| Crystal | Case | Method | Remark | E_ads of the molecule (negative = bound) [eV] |
|---|---|---|---|---|
| methylated a-SiO2 representing SiOCH, with surface densities of 2.8 nm⁻² for Si-CH3 and 1.4 nm⁻² for OH | MoOCl4 adsorbed, 1.45 nm² surface unit cell | r2SCAN+rVV10 | not checked against measurements; one patch of a glass that a learned potential made; the slab may have a lower form | -0.80 |